HfTa2Nb3N6 (space group Pm), neutral N vacancy (next to 3 Nb and 3 Ta), 24-atom cell, from the pure elements by r2SCAN (remark: doubtful: it includes the strain energy of another functional's geometry) -> formation energy 2.86 eV
orthorhombic ordered Ge0.25Si0.75O2 (space group No. 65), Bi incorporated on the Si sublattice (site 1 of 2), 1 out of 12 by PBEsol -> net spin moment of the cell 0.924 μB, largest spin moment on one atom 0.236 μB
tetragonal RuTiO4 (space group No. 109), (110)-oriented surface, film 9.3 angstroms in thickness by PW91 (remark: doubtful: it includes the strain energy of another functional's geometry) -> surface energy 1.20 J/m²
rock-salt LiCl (space group Fm-3m), (001) surface, 10.3 Å film by PBEsol -> surface energy 0.17 J/m²